Q: What does HSE06 give for Cd substituting for Ga in α-Ga2O3 (space group R-3c) (1 in 28)?
A: The calculated maximum gap around the Fermi energy is 3.647 eV, the calculated HOMO-LUMO gap is 0.000 eV, the net μ_spin per cell is 1 μB and the maximum site-projected spin moment is 0.129 μB.
When undoped Ga2O3 (α, corundum, R-3c) is measured, the band gap is 5.1 eV.